compound; symmetry; method; interband contribution to ε_2 at 0.5 eV; interband contribution to ε_2 at 0.75 eV; interband contribution to ε_2 at 1 eV; interband contribution to ε_2 at 1.25 eV; interband contribution to ε_2 at 1.5 eV; interband contribution to ε_2 at 2 eV
CaYNi2As2; P-3m1; DFT-r2SCAN; 26; 39; 21; 13; 11; 9.3